DFT results

Q: What does r2SCAN+rVV10 give for Sb_V in t-lanthanum orthovanadate (1 in 6) (remark: doubtful: it includes the strain energy of another functional's geometry)?
A: The substitution energy is 4.91 eV.

Q: What does MACE-MPA-0 (machine-learned potential) give for W_Ti in Sc3Ti2TaN6 (space group C2/m, monoclinic) (1 in 6)?
A: The substitution energy is 2.99 eV.